[RPBE] a Ge dangling bond (backed by two Si and one Ge) near the interface of SiO2 on relaxed Si0.25Ge0.75(001), 0.9 Å into the Si0.25Ge0.75 from interface 1, total charge 0, reaction: Ge• + H2 → Ge-H + H (remark: one path at one site in one model; the same calculation in HSE06 missed its lab check): reaction energy ΔEr with non-interacting reactants and non-interacting products = 1.51 eV
[LC-ωPBE] Si dangling bond with three Si back-bonds near the SiO₂/Si₀.₇₅Ge₀.₂₅(001) interface, the Si₀.₇₅Ge₀.₂₅ strained to Si, 0.8 Å into the Si0.75Ge0.25 from interface 2, total charge 0, reaction: Si• + HCl → Si-Cl + H (remark: one path at one site in one model; not checked against measurements): reaction energy ΔEr with non-interacting reactants and non-interacting products = 1.13 eV